Calculated properties

## Mg2ZnWO6 [R3]
r2SCAN results
average Bader volume of Mg: 4.7 Å3
average Bader volume of Zn: 9.9 Å3
average Bader volume of W: 8.6 Å3
average Bader volume of O: 13.1 Å3

## Cu3V(PO4)4 [No. 6]
r2SCAN results
average Bader volume of Cu: 8.8 Å3
average Bader volume of V: 6.7 Å3
average Bader volume of P: 2.8 Å3
average Bader volume of O: 13.9 Å3

## Mg3MnSe4 [P2/c]
r2SCAN results
average Bader volume of Mg: 6.1 Å3
average Bader volume of Mn: 12.5 Å3
average Bader volume of Se: 33.2 Å3

## Cu2InGa2 [P63/mmc]
r2SCAN results
average Bader volume of Cu: 15.3 Å3
average Bader volume of In: 19.5 Å3
average Bader volume of Ga: 17.4 Å3

## Sc2FeAuC [No. 123]
r2SCAN results
average Bader volume of Sc: 10.4 Å3
average Bader volume of Fe: 14.3 Å3
average Bader volume of Au: 29.2 Å3
average Bader volume of C: 13.4 Å3

## Ba4Au [Pm-3m]
r2SCAN results
average Bader volume of Ba: 57.8 Å3
average Bader volume of Au: 52.5 Å3

## Nb2Ir2In [No. 127]
r2SCAN results
average Bader volume of Nb: 13.2 Å3
average Bader volume of Ir: 20.6 Å3
average Bader volume of In: 19.7 Å3

## C14H12F2MgO6 [No. 14]
r²SCAN+rVV10 results
average Bader volume of Mg: 4.6 Å3
average Bader volume of H: 5.2 Å3
average Bader volume of C: 9.8 Å3
average Bader volume of O: 15.9 Å3
average Bader volume of F: 16.5 Å3

## UIBrF [No. 160]
r²SCAN+rVV10 results
average Bader volume of U: 20.6 Å3
average Bader volume of I: 44.4 Å3
average Bader volume of Br: 36.6 Å3
average Bader volume of F: 11.7 Å3

## CsBaInF6 [No. 74]
r2SCAN results
average Bader volume of Cs: 38.5 Å3
average Bader volume of Ba: 24.8 Å3
average Bader volume of In: 11.4 Å3
average Bader volume of F: 17.5 Å3

## Ta4SnGeC2 [No. 187]
r2SCAN results
average Bader volume of Ta: 13.4 Å3
average Bader volume of Sn: 23.5 Å3
average Bader volume of Ge: 19.3 Å3
average Bader volume of C: 11.5 Å3

## La4CoC [No. 10]
r²SCAN+rVV10 results
average Bader volume of La: 33.1 Å3
average Bader volume of Co: 23.7 Å3
average Bader volume of C: 17.8 Å3

## SrCa4Ag2 [No. 11]
r2SCAN results
average Bader volume of Sr: 27.5 Å3
average Bader volume of Ca: 23.0 Å3
average Bader volume of Ag: 60.9 Å3

## V4NiPt5 [No. 123]
r2SCAN results
average Bader volume of V: 9.7 Å3
average Bader volume of Ni: 10.5 Å3
average Bader volume of Pt: 18.0 Å3

## Ni3Cu2 [No. 166]
r2SCAN results
average Bader volume of Ni: 10.8 Å3
average Bader volume of Cu: 11.0 Å3

## MgPd2PtB [P4/mmm]
r2SCAN results
average Bader volume of Mg: 6.0 Å3
average Bader volume of Pd: 18.9 Å3
average Bader volume of Pt: 22.4 Å3
average Bader volume of B: 5.9 Å3

## Ta3P [No. 86]
r2SCAN results
average Bader volume of Ta: 15.8 Å3
average Bader volume of P: 17.4 Å3

## Rb3U2NpTe6 [No. 12]
r²SCAN+rVV10 results
average Bader volume of Rb: 29.9 Å3
average Bader volume of U: 24.9 Å3
average Bader volume of Np: 24.3 Å3
average Bader volume of Te: 50.6 Å3

## SmCoGe2 [No. 63]
r2SCAN results
average Bader volume of Sm: 18.5 Å3
average Bader volume of Co: 14.1 Å3
average Bader volume of Ge: 19.7 Å3

## Ca3Cu8Ga3 [C2/m]
r2SCAN results
average Bader volume of Ca: 13.1 Å3
average Bader volume of Cu: 16.8 Å3
average Bader volume of Ga: 18.9 Å3

## Hf7As4 [No. 12]
r2SCAN results
average Bader volume of Hf: 16.8 Å3
average Bader volume of As: 23.2 Å3

## Lu2Nb2O7 [No. 227]
r2SCAN results
average Bader volume of Lu: 11.6 Å3
average Bader volume of Nb: 10.9 Å3
average Bader volume of O: 12.6 Å3

## MgNi2P2 [No. 139]
r2SCAN results
average Bader volume of Mg: 5.8 Å3
average Bader volume of Ni: 12.3 Å3
average Bader volume of P: 17.5 Å3

## Sr5Si3H [No. 140]
r2SCAN results
average Bader volume of Sr: 21.8 Å3
average Bader volume of Si: 44.3 Å3
average Bader volume of H: 14.2 Å3